When antiperovskite Ca3SnO (Pm-3m) is calculated with HSE06, the calculated band gap is 0.45 eV.

When TaMo (Pm-3m) is calculated with HSE12s, the calculated band gap is 0.00 eV.

We ran RS-DDH on C6H18Cl4P2Si (P2_1/c, #14) (at 2 GPa) and found that its calculated band gap is 7.02 eV.

We ran PBEsol+DMFT on TiIr2 (Fd-3m, #227) and found that its calculated band gap is 0.00 eV.